First-principles data

compound; system; theory; remark; result
zinc blende GaP; B replacing Ga (B_Ga), chemical potentials referenced to the elemental phases; r²SCAN with HSE06 band edges; not checked against measurements; "formation energy with Fermi level in mid gap 1.35 eV; most stable charge with Fermi level in mid gap 0.00 e"
HF adsorbed on the clean ZrN(100) surface; coverage 0.73 per nm², reacted: split into F (on Zr) and H (on Zr), 1 F-H bond opened; r²SCAN+rVV10; the program warned about an electronic state; "net Bader charge on the adsorbate's original atoms -1.38 e; work function change on adsorption 0.91 eV"
SmScO3 (perovskite); space group Pnma, zero stress, pseudocubic axes with a ≤ b ≤ c; r²SCAN+rVV10; -; "lattice constant a 3.971 Å; lattice constant b 3.984 Å; lattice constant c 3.984 Å; volume per formula unit 62.96 Å³"
gas-phase DI channel e⁻ + CF3CHO → 2e⁻ + CF3CO⁺ + H; parent molecule: trifluoroacetaldehyde; ωB97M-V//ωB97X-D3(BJ); -; thermochemical threshold energy at 0 K 12.44 eV
Si(110), with one H on each top Si atom; etch step (*Si)(*SiH)2Si(OH) + H2O(g) + H2O(g) → (*SiH)2Si(OH)2 + *SiH + H2O(g) (H2O breaking the Si-Si back bond, with a second H2O as the proton's relay), 1.25 nm² cell; r²SCAN+rVV10; -; "length of the new Si-O bond in the product 1.65 Å; length of the new Si-H bond in the product 1.49 Å"
Li dopant on the Al sublattice at the (10-10)-plane 180° domain wall in wurtzite AlN; zigzag IDB* wall, defect charge q = -2, A_wall = 93 Å² per defect; LDA on r²SCAN+rVV10 geometries; "not checked against measurements; uncorrected for its images' field, which can attract the wall"; "binding energy to the wall (positive if they attract) 0.257 eV; size of its energy difference between the two domains 0.000 eV"
near-interfacial V_O defect with one N atom added, a-Al2O3 on a-In3GaZn2O8; 2.6 Å deep in a-In3GaZn2O8, measured from interface 1; HSE06; "one site in one model; this method missed its lab check"; isotropic N-14 hyperfine coupling of the atom with the most spin (charge state +2) 37.8 MHz
the aqueous equilibrium [CrO2Cl(OH)] + Cl⁻ + H2O + H⁺ ⇌ [CrO2Cl2(H2O)2]; -; ωB97M-V/SMD//B3LYP-D4 with no outer waters and a literature proton hydration energy; not checked against measurements, and ωB97M-V/SMD's mean absolute error on binding constants is 8.1 log units; "log10 of the equilibrium constant at 25 °C -4.8; standard Gibbs energy of reaction at 25 °C 27.6 kJ/mol"
Al(N(CH3)2)(acac)* → Al(acac)* + N(CH3)2* on the Al/Sc-terminated Al3Sc(111) surface; acac: acetylacetonate; RPBE//rev-vdW-DF2; this method puts whole depositions too far uphill; reaction energy (each species adsorbed separately) 0.26 eV
the reaction Co(PF3)* → Co* + PF3* on Al/Co-terminated CoAl(110); -; rev-vdW-DF2; "this method puts whole depositions too far uphill; the program warned about an electronic state"; reaction energy (each species adsorbed separately) -0.66 eV
gas-phase ligand exchange CuI + SiH3N(CH3)2 → Cu(N(CH3)2) + SiH3I; -; ωB97X-D3(BJ); -; "reaction entropy at 298 K and 1 bar 4.6 J/(mol K); zero-point contribution to the reaction enthalpy -5.1 kJ/mol"
gas-phase dissociation GaH(NEtMe)⁺ → GaH⁺ + NEtMe; -; ωB97M-V//ωB97X-D3(BJ); not checked against measurements; dissociation energy at 0 K 3.70 eV